Crystal & Case & Method & Remark & Result \\
\hline
bare hex-La$_2$O$_3$(0001) & ordered monolayer of the amine C4H11N (R-NH2 → RNH2*, R = butyl), 3.74 molecules per nm², 2 per cell & BEEF-vdW on rev-vdW-DF2 geometries & not checked against measurements & average reaction energy per adsorbate (uncoated surface and gas as reference, negative = favourable) -0.70 eV \\
adsorbate-free Ta(110) surface & ordered monolayer of the alcohol C10H5F17O (R-OH → RO* + ½ H2, R = 1H,1H,2H,2H-perfluorodecyl), 3.72 molecules per nm², 2 per cell & r2SCAN+rVV10 on rev-vdW-DF2 geometries & not checked against measurements & average reaction energy per adsorbate (uncoated surface and gas as reference, negative = favourable) -3.25 eV; φ (uncoated substrate) 5.01 eV \\
bare Mo(110) & ordered monolayer of the thiol C11H25NS (R-SH → RS* + ½ H2, R = 11-aminoundecyl), 4.09 molecules per nm², 2 per cell & optB88-vdW on rev-vdW-DF2 geometries & not checked against measurements & average reaction energy per adsorbate (uncoated surface and gas as reference, negative = favourable) -3.76 eV \\
bare rutile SnO2(110) & ordered monolayer of the alcohol C18H38O (R-OH → RO* + H*, R = octadecyl, H* on a surface anion), 4.66 molecules per nm², 2 per cell & rev-vdW-DF2 & not checked against measurements; sensitive to the slab's thickness; protons moved, so the layer isn't quite the equation's product & average reaction energy per adsorbate (uncoated surface and gas as reference, negative = favourable) -2.84 eV; ΔE$_{rxn}$ per unit area (vs uncoated surface + gas, negative if exothermic) -13.2 eV/nm² \\
bare Ni(111) & ordered monolayer of the alkyne C12H5F17 (R-C≡CH → RCC* + ½ H2, R = 1H,1H,2H,2H-perfluorodecyl), 2.75 molecules per nm², 1 per cell & rev-vdW-DF2 & not checked against measurements & average reaction energy per adsorbate (uncoated surface and gas as reference, negative = favourable) -2.60 eV; ΔE$_{rxn}$ per unit area (vs uncoated surface + gas, negative if exothermic) -7.2 eV/nm²; φ (uncoated substrate) 5.36 eV \\
bare rutile TiO2(110) & ordered monolayer of the phosphonic acid C11H26NO3P (R-PO(OH)2 → RPO3H* + H*, R = 11-aminoundecyl, H* on a surface anion), 5.23 molecules per nm², 2 per cell & optB88-vdW on rev-vdW-DF2 geometries & not checked against measurements; sensitive to the slab's thickness; not every molecule is bonded to the surface; protons moved, so the layer isn't quite the equation's product & average reaction energy per adsorbate (uncoated surface and gas as reference, negative = favourable) -3.38 eV \\
bare W$_2$N(001) crystallizing in the tetragonal β-Mo$_2$N type & ordered monolayer of the amine C4H11N (R-NH2 → RNH2*, R = butyl), 3.64 molecules per nm², 2 per cell & r2SCAN+rVV10 on rev-vdW-DF2 geometries & not checked against measurements; the uncoated surface has a lower, rebuilt form & average reaction energy per adsorbate (uncoated surface and gas as reference, negative = favourable) -1.71 eV \\
clean AlN(10$\bar{1}$0) & ordered monolayer of C6H6O (R-OH → RO* + H*, R = phenyl, H* on a surface anion), 3.24 molecules per nm², 1 per cell & rev-vdW-DF2 & not checked against measurements & average reaction energy per adsorbate (uncoated surface and gas as reference, negative = favourable) -3.91 eV; ΔE$_{rxn}$ per unit area (vs uncoated surface + gas, negative if exothermic) -12.7 eV/nm² \\
adsorbate-free Au(111) surface & ordered monolayer of the carboxylic acid C7H5F9O2 (R-COOH → RCOO* + ½ H2, R = 1H,1H,2H,2H-perfluorohexyl), 3.43 molecules per nm², 1 per cell & optB88-vdW on rev-vdW-DF2 geometries & not checked against measurements; without the herringbone reconstruction & average reaction energy per adsorbate (uncoated surface and gas as reference, negative = favourable) -0.45 eV \\
bare WC(0001), ending in W & ordered monolayer of the carboxylic acid C7H6O2 (R-COOH → RCOO* + ½ H2, R = phenyl), 3.42 molecules per nm², 1 per cell & r2SCAN+rVV10 on rev-vdW-DF2 geometries & not checked against measurements & average reaction energy per adsorbate (uncoated surface and gas as reference, negative = favourable) -2.10 eV; φ (uncoated substrate) 5.14 eV \\
hydroxylated wurtzite ZnO(0001), with 5.6 bridging OH per nm² & ordered monolayer of the aminosilane C16H37NSi (O-H* + R-SiMe2(NMe2) → O-SiMe2R* + HNMe2, R = dodecyl), 2.22 molecules per nm², 2 per cell & rev-vdW-DF2 & not checked against measurements; the polar slab has an unscreened field & average reaction energy per adsorbate (uncoated surface and gas as reference, negative = favourable) -1.61 eV; ΔE$_{rxn}$ per unit area (vs uncoated surface + gas, negative if exothermic) -3.6 eV/nm² \\